formula & case & functional & remark & result \\
\hline
4H-SiC & scandium replacing silicon complexed with magnesium replacing silicon, 4H host, -1 charge state, spin-1 center at hexagonal and quasi-cubic Si sites, symmetry close to C1 & HSE06 hybrid DFT & such values missed their lab check; the ground state is unsure; not corrected for spin contamination; values under 150 MHz may be the supercell's & D$_{SS}$ -1859 MHz; magnitude of the zero-field splitting parameter E (spin-spin contribution only) 88 MHz \\
amorphous indium-zinc oxide (5:1 In:Zn) & 60 In atoms, pristine, quenched model 7 & r2SCAN with semicore states & such values missed their lab check, which had only other elements; a learned potential made the glass & mean absolute ¹¹⁵In NQCC (C_Q) over all In nuclei 218 MHz; mean absolute ¹¹⁵In C_Q of the 30 InO5 sites 222 MHz; mean absolute ¹¹⁵In C_Q of the 28 InO6 sites 208 MHz \\